Computed values

Crystal  Space group  Functional  Result
C6H9NO7S  P-1  r²SCAN+rVV10 shifted to the HSE06 gap  refractive index at 589 nm for light polarized at 15° to b 1.50; refractive index at 589 nm in a direction 41° from the a axis 1.80; n at 589 nm along the indicatrix axis 38° from the crystallographic c axis 1.84
KSb2(PO4)(SO4)2  P-1  r²SCAN shifted to the HSE06 gap  refractive index at 589 nm for light polarized at 21° to b 1.72; index of refraction for 589 nm light polarized perpendicular to the bc-plane 1.81; n at 589 nm along the indicatrix axis 13° from the crystallographic c axis 1.81
Tl4Y3PuSe8  R-3m  r²SCAN+rVV10 shifted to the HSE06 gap  n⊥c (λ = 589 nm) 2.79; refractive index at 589 nm for light polarized along c 2.82
Na3DyBi2Se6  C2/m  r²SCAN+rVV10 shifted to the HSE06 gap  refractive index n for 589 nm light polarised normal to (001) 2.98; na(589 nm) 3.35; refractive index nb at 589 nm 3.36
NpBr3Cl  Pmma  r²SCAN+rVV10 shifted to the HSE06 gap  na(589 nm) 1.90; refractive index nb at 589 nm 2.04; refractive index at 589 nm for light polarized along c 2.12
K4OBrCl  Cmcm  r²SCAN+rVV10 shifted to the HSE06 gap  na(589 nm) 1.63; refractive index nb at 589 nm 1.64; refractive index at 589 nm for light polarized along c 1.63
AgMoF6  P-1  r²SCAN+U shifted to the HSE06 gap  refractive index at 589 nm in a direction 40° from the a axis 1.83; refractive index at 589 nm for light polarized at 6° to b 1.95; n at 589 nm along the indicatrix axis 44° from the crystallographic c axis 2.06
(NH4)2C8O4F4  C2/m  r²SCAN+rVV10 shifted to the HSE06 gap  n at 589 nm along the indicatrix axis 5° from the crystallographic c axis 1.52; n(589 nm) nearly ⊥ bc 1.83; refractive index nb at 589 nm 1.86
Li2FeO3  C2  r²SCAN+U shifted to the HSE06 gap  n at 589 nm along the indicatrix axis 4° from the crystallographic c axis 2.96; refractive index nb at 589 nm 2.98; n(589 nm) nearly ⊥ bc 3.02
UNp4S10  I4/m  r²SCAN shifted to the HSE06 gap  n⊥c (λ = 589 nm) 3.68; refractive index at 589 nm for light polarized along c 3.85
ordered KMgAs0.5P0.5  P4mm  r²SCAN+rVV10 shifted to the HSE06 gap  n⊥c (λ = 589 nm) 2.76; refractive index at 589 nm for light polarized along c 2.69
Cs3K2CuP2  R-3m  r²SCAN+rVV10 shifted to the HSE06 gap  n⊥c (λ = 589 nm) 2.81; refractive index at 589 nm for light polarized along c 3.30